Calculated properties

At the DFT (LDA) level, Pb₂ZrTiO₆ (R3m) shows an electron band mass of 1.31 m0.
According to DFT-r2SCAN, Ce₃SnO₈ (C2/m) (remark: doubtful) has an electron band mass of 6.04 m0.
According to DFT (LDA), InB3N4 (P-43m) has an electron band mass of 0.92 m0.
At the PW91 level, CdZn₅S₃Se₃ (Cm) (+3% biaxial strain parallel to (100), zero out-of-plane strain) shows an electron band mass of 0.13 m0.
According to DFT-PBEsol, Pb2SnTiO6 (Pmm2) has an electron band mass of 0.60 m0.
According to WC, vacancy-ordered double perovskite Cs₂PtCl₆ (Fm-3m) (under biaxial strain of -0.75% in the (001) plane) has an electron band mass of 0.84 m0.
At the PBE+D3(BJ) level, SnSSe (P3m1) (under biaxial strain of +1.6% in the (0001) plane) shows an electron band mass of 0.32 m0.
According to GFN1-xTB (tight binding), Mo3WS8 (Imm2) (+1.5% biaxial strain in the (010) plane) (remark: doubtful: it relaxed to a cell whose proportions differ from the given one's by over 8%) has an electron band mass of 0.79 m0.
At the RPBE level, Cd₃HgZn₂S₆ (Cm) (under uniaxial strain of +2.4% in the [100] direction) shows an electron band mass of 0.14 m0.
At the WC level, CuPt-type InGaP₂ (+1.5% strain along the [0001] axis, no transverse cell relaxation) shows an electron band mass of 0.06 m0. In experiments on InGaP2 (partially ordered, R3m), the electron mass is 0.08 m_e (film, from linear shift of interface free-electron to acceptor line in GaAs/InGaP2 heterostructure, magneto-photoluminescence).
At the DFT-r2SCAN level, Zn₇GeO₈ (Cm) shows an electron band mass of 0.18 m0.
According to PBE+U, VTaO₄ (Cmc2₁) has an electron band mass of 1.28 m0.
According to DFT-PBE, Zn₃SeTe₂ (Cmc2₁) has an electron band mass of 0.08 m0.
At the DFT-PBE level, a two-dimensional structure of PI₃ shows an electron band mass of 0.45 m0.
According to DFT (LDA), TaNbO5 (Pm) (+2% biaxial strain in the (010) plane) has an electron band mass of 0.73 m0.
According to LDA+U, LiLaTi2O6 (Pmm2) (remark: doubtful) has an electron band mass of 0.90 m0.
According to DFT-PBE, GaAlSb₂ (Cm) has an electron band mass of 0.09 m0.
According to DFT-r2SCAN, rutile TiO₂ (P4₂/mnm) (remark: doubtful) has an electron band mass of 0.88 m0. As measured, TiO2 (anatase, I41/amd) has an electron mass of 1 m_e (single crystal).
At the DFT-PBEsol level, SnO2 (I41/amd) (on the lattice of TiO2) shows an electron band mass of 0.30 m0. Experiment gives unstrained SnO2 (P42/mnm) an electron mass of 0.3 m_e (density-of-states).
According to MS2, Ga₃Al₃As₂Sb₄ (Cm) (under biaxial strain of -0.8% in the (100) plane) has an electron band mass of 0.14 m0.
According to DFT-r2SCAN, Li₂TaNbO₆ (P4/m) has an electron band mass of 0.47 m0.
According to GFN1-xTB (tight binding), AlB₃N₄ (Pm) (under uniaxial strain of -2% in the [100] direction) has an electron band mass of 0.55 m0.
At the DFT-PBE level, ScNbO₄ (Cmmm) (+4.5% [001]/[100] shear strain) shows an electron band mass of 0.88 m0.
According to DFT-PBEsol, HgMg₂S₂Se (Imm2) has an electron band mass of 0.18 m0.